First-principles data

[DFT-HSE06] Ba2SiSe4 (No. 11): computed minimum direct energy gap = 3.30 eV
[DFT-HSE06] NaRhTiO4 (No. 36): computed minimum direct energy gap = 3.06 eV
[DFT-HSE06] SrSnF6 (No. 148): computed minimum direct energy gap = 8.08 eV
[r²SCAN+rVV10] NaSnN (No. 186): computed minimum direct energy gap = 1.79 eV
[DFT-r2SCAN] RbFeO2 (P212121): computed minimum direct energy gap = 2.79 eV
[DFT-HSE06] Nb3I8 (P3m1): computed minimum direct energy gap = 0.98 eV
[DFT-HSE06] Mg4CdZnN4 (No. 65): computed minimum direct energy gap = 2.84 eV
[r²SCAN+rVV10] AgBiTe2 (P21/m): computed minimum direct energy gap = 0.86 eV [experimental value: AgBiTe2 (rocksalt (B1), Fm-3m): band gap = 0.3 eV]